Computed values

Q: What does r2SCAN-L give for a substitutional cobalt impurity at the palladium site in In1 Pd1 Ti6 in Pm3̄, cubic (1 of 4 replaced) (remark: doubtful: it includes the strain energy of another functional's geometry)?
A: The substitution energy is 0.98 eV.

Task: estimate the r²SCAN result for a substitutional cadmium impurity at the gold site in Au1 Ba2 La1 in P4mm, tetragonal (1 of 8 replaced).
Answer: substitution energy 1.05 eV

Q: What does r²SCAN give for a substitutional arsenic impurity at the oxygen site (6-fold site) in T′-lanthanum copper oxide in I4/mmm, tetragonal (1 of 20 replaced)?
A: The substitution energy is 4.77 eV.

Q: What does r²SCAN give for a substitutional arsenic impurity at the lead site (9-fold site) in F1 Pb3 Sr5 in Fmmm, orthorhombic (1 of 12 replaced)?
A: The substitution energy is -1.38 eV.

Q: What does PBEsol give for a substitutional lanthanum impurity at the barium site (site 2 of 2) in Ba3 Nb2 O9 Sc1 in P3̄m1, trigonal (1 of 6 replaced)?
A: The substitution energy is 0.21 eV.

Q: What does r2SCAN+rVV10 give for In substituting for Sn in Cd2HfSnO6 in R3 (1 in 4) (remark: doubtful: it includes the strain energy of another functional's geometry)?
A: The substitution energy is 2.60 eV.

Q: What does PBEsol give for a substitutional titanium impurity at the yttrium site in Mo1 O12 Y6 in R3̄, rhombohedral (1 of 12 replaced)?
A: The substitution energy is 1.49 eV.

Task: estimate the HSE06 result for P substituting for O in corundum-type V2O3 in R-3c (1 in 24) (remark: doubtful: it includes the strain energy of another functional's geometry).
Answer: substitution energy 7.65 eV

Q: What does PBEsol give for a substitutional gallium impurity at the magnesium site in Ca2 Mg1 O3 in P3̄m1, trigonal (1 of 4 replaced) (remark: doubtful)?
A: The substitution energy is 3.77 eV.

Q: What does PET-MAD-S 1.6 (machine-learned potential) give for a substitutional indium impurity at the tin site in Ir2 La3 Pt1 Sn3 in P31m, trigonal (1 of 9 replaced)?
A: The substitution energy is 0.11 eV.

Task: estimate the WC result for a substitutional arsenic impurity at the antimony site in Ag2 Ba1 Sb2 Sr1 in P3̄m1, trigonal (1 of 8 replaced) (remark: doubtful: it includes the strain energy of another functional's geometry).
Answer: substitution energy -0.07 eV

Q: What does r²SCAN give for Se substituting for Cl in BaH2O7Cl2 in C2/c (1 in 4)?
A: The substitution energy is -1.72 eV.